DFT results

When a W monomer at a close-packed step on V(110) is calculated with r2SCAN+rVV10 (remark: this method missed its lab check on barriers; the adatom is metastable, as it's lower once it enters or rearranges the surface; the program warned about an electronic state), the hopping barrier along the step's foot is 0.310 eV.
When a single Zr adatom at an A step (with a square microfacet) of Ti(0001) is calculated with r2SCAN+rVV10 (remark: this method missed its lab check on barriers), the hopping barrier along the step's foot is 0.516 eV, the barrier for descending the step by a hop, from its upper edge is 1.407 eV and the barrier for descending the step by exchange, from its upper edge is 0.644 eV.
We ran r2SCAN+rVV10 on a single Sn adatom at a close-packed step of Nb(110) (remark: this method missed its lab check on barriers; the slab's magnetism may be an artefact) and found that its hopping barrier along the step's foot is 0.427 eV.
We ran GGA-PBEsol on a single W adatom at an A step (with a square microfacet) of Zn(0001) (remark: the same calculation in r2SCAN+rVV10 missed its lab check on barriers; the adatom is metastable, as it's lower once it enters or rearranges the surface; the adatom is partly embedded, or the surface buckles under it; probably depends on the cell's size) and found that its hopping barrier along the step's foot is 1.220 eV.
When an isolated Ti adatom at the B-type step (triangular microfacet) on Pt(111) is calculated with RPBE (remark: the same calculation in r2SCAN+rVV10 missed its lab check on barriers; the adatom is metastable, as it's lower once it enters or rearranges the surface; the program warned about an electronic state), the hopping barrier along the step's foot is 0.307 eV, the barrier for descending the step by a hop, from its upper edge is 0.717 eV, the barrier for descending the step by exchange, from its upper edge is 0.075 eV and the Ehrlich-Schwoebel barrier by exchange (descent saddle less terrace saddle) is 0.016 eV.
When a single Cu adatom at an A step (with a square microfacet) of Zr(0001) is calculated with RPBE (remark: the same calculation in r2SCAN+rVV10 missed its lab check on barriers; the slab's magnetism may be an artefact), the hopping barrier along the step's foot is 0.358 eV.